Simulation summary

Within r²SCAN, monoclinic Ba5Ag2Zn5 (No. 12) is found to have an electric field gradient Vzz at Ag of 9.15 ×10²¹ V/m² and a quadrupole asymmetry parameter for silver of 0.48.
Within r²SCAN, tetragonal YMgSn2 (No. 123) is found to have an electric field gradient Vzz at Sn of -17.0 ×10²¹ V/m² and a quadrupole asymmetry parameter for tin of 0.95.
Within r²SCAN, tetragonal LaYAg (No. 107) is found to have an electric field gradient Vzz at La of -4.82 ×10²¹ V/m², a quadrupole asymmetry parameter for lanthanum of 0.00, a La quadrupolar coupling magnitude of 24.0 MHz, a maximum lanthanum nuclear quadrupole resonance (NQR) frequency of 5.14 MHz, an electric field gradient Vzz at Y of 4.27 ×10²¹ V/m² and a quadrupole asymmetry parameter for yttrium of 0.00.
tetragonal Ag2GeTe4 (No. 121) was studied in r2SCAN+rVV10, where its electric field gradient Vzz at Te equals 34.9 ×10²¹ V/m² and its quadrupole asymmetry parameter for tellurium equals 0.49.